With r2SCAN+rVV10, we obtain for the reaction Zr(NMe2)4 → Zr(NMe2)3* + NMe2* (Zr(NMe2)4 = tetrakis(dimethylamido)zirconium) at a full inhibitor layer of butanethiol (bound by BuSH → C4H9S* + ½ H2; 6.1 per nm²), less one molecule per cell, on clean W(110) surface (1.48 nm² cell) (remark: not checked against measurements; a surface atom is drawn up, over an unknown barrier; from a constrained structure, not a true saddle; the reference layer relaxed to a lower form) a ΔE$_{TS}$ (vs. separated reactants) of 4.78 eV, a transition-state energy relative to the adsorbed state of 5.48 eV and a shift of the transition-state energy by the inhibitor, inhibited less uninhibited surface, each at its best site of 8.50 eV.